Computed values

At the r2SCAN on HSE06 geometries level, B on Si's site next to interstitial Fe in diamond cubic Si (space group Fd-3m) (charge +1, spin 2, about Cs symmetry, nucleus: Si with 1 B at 2.10 Å and 3 Si at 2.39 Å, 4.27 Å from the atom with the most spin) (remark: the isotropic part lacks core polarization) shows a ²⁹Si isotropic hyperfine coupling constant of -10.6 MHz and an anisotropic ²⁹Si hyperfine constant b (A∥ = a + 2b) of -1.12 MHz.
According to HSE, B_C-B_C in 4H-SiC (4H polytype, charge +1, spin 1/2, on the quasi-cubic site of C and the quasi-cubic site of C, about C1 symmetry, nucleus: Si with 3 C at 1.88 to 1.89 Å and 1 B at 1.95 Å, 3.46 Å from the atom with the most spin) (remark: probably depends on the cell's size; the isotropic part lacks core polarization) has a ²⁹Si isotropic hyperfine coupling constant of 13.2 MHz and an anisotropic ²⁹Si hyperfine constant b (A∥ = a + 2b) of -3.68 MHz.